{"formula": "α-cristobalite SiO2(101) with 4.9 single silanols per nm²", "case": "reaction O-V(NMe2)3* → O-VH(NMe2)2* + MeN=CH2 (β-hydride elimination; following O-H* + V(NMe2)4 → O-V(NMe2)3* + HNMe2; the grafted V is bonded to one O of the surface), 1.63 nm² cell", "xc": "transition-state theory on RPBE//r2SCAN+rVV10", "remark": "not checked against measurements; the products lie above the transition state; the reference surface isn't in its lowest form", "log10 of the rate constant in s⁻¹ from the start of the path at 100 °C": -19.0, "log10 of the rate constant in s⁻¹ from the start of the path at 200 °C": -12.3, "log10 of the rate constant in s⁻¹ from the start of the path at 300 °C": -8.0, "log10 of the rate constant in s⁻¹ from the start of the path at 400 °C": -4.9}
{"formula": "otherwise H-covered Si(001)-2×1, with its top layer of Ge", "case": "reaction Ga(C2H5)2* → GaH(C2H5)* + C2H4(g) (β-hydride elimination; the group's β H atom goes to the Ga atom that bore the alkyl) at the two atoms of one dimer (Ge-Ga(C2H5)2 and Ge-H), 2.36 nm² supercell", "xc": "transition-state theory on RPBE//r2SCAN+rVV10", "remark": "not checked against measurements", "decadic logarithm of the unimolecular rate constant in s⁻¹ for barrier crossing at 400 °C": 2.8, "decadic logarithm of the unimolecular rate constant in s⁻¹ for barrier crossing at 600 °C": 5.0, "decadic logarithm of the unimolecular rate constant in s⁻¹ for barrier crossing at 800 °C": 6.4, "decadic logarithm of the unimolecular rate constant in s⁻¹ for barrier crossing at 1000 °C": 7.3}
{"formula": "otherwise H-terminated Si(001)-(2×1) with rebonded SB steps", "case": "reaction SiH3Cl(g) → SiH2Cl* + H* (dissociative adsorption) at the two atoms of the upper terrace's last dimer (bare Si and bare Si), 4.73 nm² surface cell", "xc": "transition-state theory on HSE06-D3(BJ)//r2SCAN+rVV10 with a ωB97M-V cluster correction", "remark": "r2SCAN+rVV10 missed its lab check on barriers", "log10 k (s⁻¹) for barrier crossing from the adsorbed state, 800 °C": 9.5, "log10 k (s⁻¹) for barrier crossing from the adsorbed state, 1000 °C": 9.7}